Calculated properties

crystal	system	method	remark	log10 of the ratio of the uptake rate on Mo(110) to that on HfO2 at 250 °C	log10 of the ratio of the uptake rate on Mo(110) to that on HfO2 at 400 °C	log10 of the ratio of the uptake rate on Mo(110) to that on HfO2 at 550 °C
bare Mo(110) versus amorphous HfO2 with 6.7 OH per nm²	initial uptake of MoO2Cl2 with no inhibitor, precursor at 10 Pa	transition-state theory on r2SCAN+rVV10 (no better than guessing on published processes)	this method missed its lab check on sticking probabilities; first steps on ideal surfaces, not a film's selectivity; one patch of a glass that a learned potential made; this approach missed its lab check on selectivity; uptake on Mo(110) may be too high	0.0	0.0	0.0